K3Pt7B2 (potassium platinum boride) [R-3m] / r2SCAN / volume: 17.3 Å³ per atom